Computed values

TaSTe in P-6m2 by r²SCAN+D3(BJ) → computed band gap 0.00 eV
MnGaAlS4, atomically thin sheet, uniaxial ΔL/L0 = +3% along the in-plane direction orthogonal to a shortest lattice vector by GGA-PBE → net magnetic moment 0.64 μB/atom